Computed values

When an ordered monolayer of the thiol C11H24S (R-SH → RS* + ½ H2, R = undecyl) on clean Cu(100) single-crystal surface (4.51 molecules per square nanometre, with 2 in the computational cell) is calculated with r2SCAN+rVV10 on rev-vdW-DF2 geometries (remark: not checked against measurements; without the metal adatoms that real thiolates bind), the reaction energy per molecule relative to the uncoated surface and gas-phase molecules (negative = favorable) is -2.55 eV.

When an ordered monolayer of the amine C4H11N (R-NH2 → RNH2*, R = butyl) on clean monoclinic HfO2(001) (2.53 molecules per square nanometre, with 2 in the computational cell) is calculated with rev-vdW-DF2 (remark: not checked against measurements; includes a rearrangement of the surface), the reaction energy per molecule relative to the uncoated surface and gas-phase molecules (negative = favorable) is -2.06 eV and the ΔE_rxn per unit area (vs uncoated surface + gas, negative if exothermic) is -5.2 eV/nm².

When an ordered monolayer of the phosphonic acid C11H23O3P (R-PO(OH)2 → RPO3H* + H*, R = undec-10-enyl, H* on a surface anion) on pristine α-Al2O3(0001) (3.41 molecules per square nanometre, with 2 in the computational cell) is calculated with rev-vdW-DF2 (remark: not checked against measurements; protons moved, so the layer isn't quite the equation's product; includes a rearrangement of the surface), the reaction energy per molecule relative to the uncoated surface and gas-phase molecules (negative = favorable) is -4.33 eV and the ΔE_rxn per unit area (vs uncoated surface + gas, negative if exothermic) is -14.8 eV/nm².

When an ordered monolayer of the thiol C12H10S (R-SH → RS* + ½ H2, R = biphenyl-4-yl) on bare Mo(110) (3.58 molecules per nm², 1 per cell) is calculated with optB88-vdW on rev-vdW-DF2 geometries (remark: not checked against measurements), the reaction energy per molecule relative to the uncoated surface and gas-phase molecules (negative = favorable) is -3.41 eV.

We ran optB88-vdW on rev-vdW-DF2 geometries on an ordered monolayer of the carboxylic acid C12H24O2 (R-COOH → RCOO* + H*, R = undecyl, H* on a surface anion) on pristine (101) face of TiO2 in the anatase structure (2.58 molecules per square nanometre, with 1 in the computational cell) (remark: not checked against measurements) and found that its reaction energy per molecule relative to the uncoated surface and gas-phase molecules (negative = favorable) is -2.54 eV.

We ran optB88-vdW on rev-vdW-DF2 geometries on an ordered monolayer of the phosphonic acid C12H24F3O3P (R-PO(OH)2 → RPO3H* + ½ H2, R = 12,12,12-trifluorododecyl) on clean W(110) single-crystal surface (4.04 molecules per square nanometre, with 2 in the computational cell) (remark: not checked against measurements) and found that its reaction energy per molecule relative to the uncoated surface and gas-phase molecules (negative = favorable) is -4.15 eV.

We ran rev-vdW-DF2 on an ordered monolayer of the amine C6H7N (R-NH2 → RNH2*, R = phenyl) on clean Ru(0001) single-crystal surface (4.54 molecules per square nanometre, with 2 in the computational cell) (remark: not checked against measurements; not every molecule is bonded to the surface) and found that its reaction energy per molecule relative to the uncoated surface and gas-phase molecules (negative = favorable) is -1.04 eV and its ΔE_rxn per unit area (vs uncoated surface + gas, negative if exothermic) is -4.7 eV/nm².